First-principles data

Q: What does r²SCAN+U give for orthorhombic cesium nickel palladium fluoride CsNiPdF5 (space group Imma, No. 74) (temperature: 300 K)?
A: The lattice thermal conductivity along the a axis is 0.62 W m-1 K-1, the b-direction phonon thermal conductivity kph is 1.4 W m-1 K-1 and the lattice part of the thermal conductivity along c is 1.2 W m-1 K-1.

Task: estimate the DFT-r2SCAN result for orthorhombic strontium orthoplumbate (space group Pbam, No. 55) (temperature: 300 K).
Answer: lattice thermal conductivity along the a axis 5.9 W m-1 K-1, b-direction phonon thermal conductivity kph 6.0 W m-1 K-1 and lattice part of the thermal conductivity along c 8.9 W m-1 K-1

Task: estimate the DFT-r2SCAN result for tetragonal Ba2Cu3F2O4 (space group I4/mmm, No. 139) (temperature: 300 K).
Answer: lattice thermal conductivity along the a axis 2.7 W m-1 K-1, b-direction phonon thermal conductivity kph 2.7 W m-1 K-1 and lattice part of the thermal conductivity along c 0.93 W m-1 K-1

Q: What does DFT-r2SCAN give for hexagonal nickel carbodiimide (space group P6_3/mmc, No. 194) (temperature: 300 K)?
A: The lattice thermal conductivity along the a axis is 16 W m-1 K-1, the b-direction phonon thermal conductivity kph is 16 W m-1 K-1 and the lattice part of the thermal conductivity along c is 18 W m-1 K-1.

Q: What does r²SCAN+rVV10 give for monoclinic gold indium telluride Au2InTe3 (space group Cc, No. 9) (temperature: 300 K) (remark: metallic, and in good metals electrons carry most of the heat; the lattice part leaves out scattering by electrons, so may be too high)?
A: The lattice thermal conductivity along the a axis is 0.95 W m-1 K-1, the b-direction phonon thermal conductivity kph is 0.83 W m-1 K-1 and the lattice part of the thermal conductivity along c is 0.92 W m-1 K-1.

Task: estimate the DFT-r2SCAN result for hexagonal Cl3O6Pr3W (space group P6_3/m, No. 176) (temperature: 300 K).
Answer: phonon thermal conductivity 3.3 W m-1 K-1, κL (isotopically pure) 3.3 W m-1 K-1, lattice thermal conductivity of a polycrystal with 100 nm grains 2.4 W m-1 K-1, thermal diffusivity of the lattice 1.5 mm²/s, constant-volume heat capacity 2.16 MJ/(m³ K) and heat-capacity-weighted anharmonic phonon linewidth as a percentage of frequency 2.0

Task: estimate the r²SCAN+U result for Cu2NiO4 (space group C2/c) (at 600 K).
Answer: lattice thermal conductivity along the a axis 3.5 W m-1 K-1, b-direction phonon thermal conductivity kph 4.4 W m-1 K-1 and lattice part of the thermal conductivity along c 3.6 W m-1 K-1

Q: What does DFT-r2SCAN give for orthorhombic magnesium mercury sulfide MgHgS2 (space group Pna2_1, No. 33) (temperature: 300 K)?
A: The phonon thermal conductivity is 0.98 W m-1 K-1, the κL (isotopically pure) is 0.99 W m-1 K-1, the lattice thermal conductivity of a polycrystal with 100 nm grains is 0.75 W m-1 K-1, the thermal diffusivity of the lattice is 0.63 mm²/s, the constant-volume heat capacity is 1.55 MJ/(m³ K) and the heat-capacity-weighted anharmonic phonon linewidth as a percentage of frequency is 3.8.

Q: What does r²SCAN+U give for triclinic Ba2Cl2NiO10Te4 (space group P-1, No. 2) (temperature: 600 K)?
A: The lattice thermal conductivity along the a axis is 1.1 W m-1 K-1, the b-direction phonon thermal conductivity kph is 0.85 W m-1 K-1 and the lattice part of the thermal conductivity along c is 1.3 W m-1 K-1.

Task: estimate the r²SCAN+rVV10 result for 2H-WTe2 (space group P63/mmc) (at 600 K).
Answer: phonon thermal conductivity 8.8 W m-1 K-1, κL (isotopically pure) 8.9 W m-1 K-1, lattice thermal conductivity of a polycrystal with 100 nm grains 5.4 W m-1 K-1, thermal diffusivity of the lattice 5.5 mm²/s, constant-volume heat capacity 1.59 MJ/(m³ K) and heat-capacity-weighted anharmonic phonon linewidth as a percentage of frequency 0.75

Task: estimate the DFT-r2SCAN result for monoclinic cerium erbium sulfide CeEr3S6 (space group P2_1/m, No. 11) (temperature: 600 K).
Answer: lattice thermal conductivity along the a axis 1.3 W m-1 K-1, b-direction phonon thermal conductivity kph 2.2 W m-1 K-1 and lattice part of the thermal conductivity along c 1.7 W m-1 K-1

Q: What does r²SCAN+U give for Ba2CoF6 (space group P-1) (at 300 K)?
A: The phonon thermal conductivity is 1.4 W m-1 K-1, the κL (isotopically pure) is 1.4 W m-1 K-1, the lattice thermal conductivity of a polycrystal with 100 nm grains is 1.3 W m-1 K-1, the thermal diffusivity of the lattice is 0.57 mm²/s, the constant-volume heat capacity is 2.48 MJ/(m³ K) and the heat-capacity-weighted anharmonic phonon linewidth as a percentage of frequency is 7.5.

Task: estimate the r²SCAN+rVV10 result for hexagonal Ag2PSbSr2 (space group P-6m2, No. 187) (temperature: 300 K).
Answer: phonon thermal conductivity 1.6 W m-1 K-1, κL (isotopically pure) 1.6 W m-1 K-1, lattice thermal conductivity of a polycrystal with 100 nm grains 1.2 W m-1 K-1, thermal diffusivity of the lattice 1.0 mm²/s, constant-volume heat capacity 1.57 MJ/(m³ K) and heat-capacity-weighted anharmonic phonon linewidth as a percentage of frequency 3.0

Q: What does r²SCAN+rVV10 give for Cs4USe5 (space group I4) (at 300 K)?
A: The phonon thermal conductivity is 0.55 W m-1 K-1, the κL (isotopically pure) is 0.56 W m-1 K-1, the lattice thermal conductivity of a polycrystal with 100 nm grains is 0.45 W m-1 K-1, the thermal diffusivity of the lattice is 0.54 mm²/s, the constant-volume heat capacity is 1.02 MJ/(m³ K) and the heat-capacity-weighted anharmonic phonon linewidth as a percentage of frequency is 4.3.

Task: estimate the DFT-r2SCAN result for monoclinic GeO6Te2 (space group P2_1/c, No. 14) (temperature: 600 K).
Answer: phonon thermal conductivity 3.5 W m-1 K-1, κL (isotopically pure) 3.5 W m-1 K-1, lattice thermal conductivity of a polycrystal with 100 nm grains 2.6 W m-1 K-1, thermal diffusivity of the lattice 1.4 mm²/s, constant-volume heat capacity 2.47 MJ/(m³ K) and heat-capacity-weighted anharmonic phonon linewidth as a percentage of frequency 3.0

Q: What does r²SCAN+rVV10 give for CaIn2P2 (space group R-3m) (at 600 K)?
A: The phonon thermal conductivity is 3.5 W m-1 K-1, the κL (isotopically pure) is 3.5 W m-1 K-1, the lattice thermal conductivity of a polycrystal with 100 nm grains is 2.2 W m-1 K-1, the thermal diffusivity of the lattice is 2.1 mm²/s, the constant-volume heat capacity is 1.65 MJ/(m³ K) and the heat-capacity-weighted anharmonic phonon linewidth as a percentage of frequency is 3.4.